Computed values

[r2SCAN+rVV10] initially bare anatase TiO2(101), after adsorbing 2.6 HBr per nm², 1.16 nm² cell (remark: from a provisional projection): ⟨ICOHP⟩ of intact O–Ti back bonds, before modification, surface O sites taking up 1 added H = -5.92 eV, mean ICOHP of the intact O–Ti back bonds after modification, for surface O bonded to 1 added H = -3.80 eV